PET-OMat-S (machine-learned potential) predicts that VPdN2 (space group I-42d) has an elastic constant C44 of 23.58 GPa, a Poisson's ratio (Hill average) of 0.435, a longitudinal speed of sound in a polycrystal of 5.684 km/s, a transverse speed of sound in a polycrystal of 1.928 km/s and an elastic Debye temperature of 284.0 K.